Computed values

Tellurium substituting for iodine (5-fold site) in monoclinic Ba4PoI4 [C2/m] (1 of 12 replaced) was studied in HSE06 (remark: doubtful: it includes the strain energy of another functional's geometry), where its substitution energy E_sub equals -0.87 eV.

Ca substituting for Rb in Rb2HgSnTe4 [I-42m] (1 in 8) was studied in HSE06, where its calculated widest DOS gap near the Fermi level E_F equals 1.053 eV and its calculated ε(lowest unoccupied) − ε(highest occupied) equals 0.000 eV.

Ca2Ir2RuAu [C2/m] was studied in PBEsol, where its bulk modulus B equals 155 GPa.

Within HSE06, the (100) surface of Np [P4/nmm] (9.1 Å film) is found to have a density of electronic states g(E) within roughly 0.2 eV on either side of the Fermi level of 1.157 states/eV per atom.

cubic PtSbTe (001) [P213] (d_slab = 9.8 Å) was studied in PBEsol, where its WF equals 4.53 eV.

Within r2SCAN+SOC, the (010) surface of ZnMoO4 [P21/c] (10.2 Å film) (remark: doubtful: it includes the strain energy of another functional's geometry) is found to have a surface energy of 0.28 J m⁻².

Within r2SCAN, monoclinic Ti2Si3Nb2C7 [Cm] is found to have a density of electronic states g(E) within roughly 0.4 eV on either side of the Fermi level of 0.275 states/eV per atom.

Within HSE06+D3(BJ), a neutral hydrogen interstitial in trigonal InGa7Te2Se6 [P3m1] (48-atom supercell, referenced to the pure elements) (remark: doubtful: it includes the strain energy of another functional's geometry) is found to have an E_f of 1.90 eV.

The neutral manganese vacancy in cubic NbMnCoGa [F-43m] (32-atom supercell) was studied in r2SCAN (remark: doubtful: the average over energy may be far from the value at the Fermi level itself, and can even change the other way), where its density of electronic states g(E) within roughly 0.4 eV on either side of the Fermi level equals 0.464 states/eV per atom.

Within HSE06, the (001) surface of IrGa2O6 [Pnnm] (12.5 Å film) is found to have a WF of 6.35 eV.

Within SevenNet-0 (machine-learned potential), trigonal Mg6Pt2Ag [P-3m1] (remark: without LO-TO splitting) is found to have a highest-frequency Γ mode without LO–TO splitting of 277 cm^-1.

Within MS0, orthorhombic YRuSn2 (001) [Cmcm] (d_slab = 11.0 Å) is found to have a density of electronic states g(E) within roughly 0.2 eV on either side of the Fermi level of 0.548 states/eV per atom.

Within r2SCAN+D3(BJ), a neutral arsenic antisite on the tin site in hexagonal Y10Sn3As3 [P-62m] (32-atom supercell, referenced to the pure elements) is found to have an E_f of -1.07 eV.

tetragonal CoAg3Zn4 (110) [P4/mmm] (d_slab = 8.0 Å) was studied in HSE06, where its WF equals 4.26 eV.

A (10-11)-cut slab of MgZr2 (slab thickness of about 14 Å) was studied in PBEsol, where its density of electronic states g(E) within roughly 0.2 eV on either side of the Fermi level equals 0.915 states/eV per atom.

Within PBEsol, tetragonal ordered LaAs0.5Sb0.5 [P4/mmm] is found to have a C33 of 154.6 GPa, a C44 of 22.39 GPa, a VRH Poisson's ratio of 0.261, a longitudinal acoustic velocity (polycrystalline average) of 4.187 km/s, an aggregate shear-wave velocity V_S of 2.382 km/s and an elastic Debye temperature θ_D of 250.6 K.

Within MS0, a neutral silicon antisite on the carbon site in rhombohedral GeSi3C [R-3m] (40-atom supercell, referenced to the pure elements) (remark: doubtful: it includes the strain energy of another functional's geometry) is found to have an E_f of -2.02 eV.

rhombohedral Sr4SnO6 [R-3c] was studied in MACE-MPA-0 (machine-learned potential), where its bulk modulus B equals 89 GPa.

Within PBEsol, antimony substituting for silicon (site 4 of 4) in tetragonal NbW3Si8 [P4/mmm] (1 of 32 replaced) is found to have a substitution energy E_sub of 1.65 eV.

Co2Pt6Ni [Fmmm] was studied in r2SCAN, where its lattice constant a equals 3.841 Å, its b lattice parameter equals 11.34 Å and its lattice constant c equals 11.54 Å.

Within optPBE-vdW, monoclinic CrPt4Ni3 [C2/m] is found to have a density of electronic states g(E) within roughly 0.4 eV on either side of the Fermi level of 1.459 states/eV per atom, a spin polarisation near the Fermi level of 5.30 % and a maximum site-projected spin moment of 2.343 μ_B.

The (100) surface of Sr2InSn [P21/m] (12.5 Å film) was studied in rev-vdW-DF2, where its calculated electronic band gap equals 0.00 eV.

Within PET-OMat-S (machine-learned potential), rhombohedral ordered Mg0.5Cd0.5Te [R3m] is found to have a heat of formation of -0.67 eV/atom.

Within PBEsol, hexagonal Hf2ZrNbN4 (11-20) [P-6m2] (d_slab = 6.2 Å) is found to have a density of electronic states g(E) within roughly 0.2 eV on either side of the Fermi level of 0.523 states/eV per atom.

hexagonal Lu2O2Se (11-20) [P63/mmc] (d_slab = 7.4 Å) was studied in PBEsol, where its E_vac − E_VBM equals 5.02 eV.

Within N12, sphalerite ZnTe is found to have a calculated widest DOS gap near the Fermi level E_F of 1.355 eV and a calculated ε(lowest unoccupied) − ε(highest occupied) of 1.355 eV. Experiment gives it a band gap of 2.26 eV (bulk).

Within r2SCAN, orthorhombic V13Cr3 [Amm2] is found to have a lattice constant a of 5.898 Å, a b lattice parameter of 8.126 Å and a lattice constant c of 8.575 Å.

Within HSE06, orthorhombic Ti5In3 [Cmmm] is found to have a density of electronic states g(E) within roughly 0.4 eV on either side of the Fermi level of 0.741 states/eV per atom.

orthorhombic Mg2Au3Ag3 (010) [Immm] (d_slab = 9.6 Å) was studied in mBEEF, where its WF equals 4.41 eV.

Chlorine substituting for oxygen (site 2 of 3) in monoclinic CsTaP2O8 [C2/m] (1 of 24 replaced) was studied in r2SCAN, where its calculated widest DOS gap near the Fermi level E_F equals 3.777 eV and its calculated ε(lowest unoccupied) − ε(highest occupied) equals 0.035 eV.

rhombohedral BaGdO3 [R-3c] was studied in HSE12s, where its calculated electronic band gap equals 0.00 eV.

Within HSE03, the (010) surface of Ni3Te2Se4 [C2/m] (5.5 Å film) is found to have a density of electronic states g(E) within roughly 0.2 eV on either side of the Fermi level of 0.488 states/eV per atom.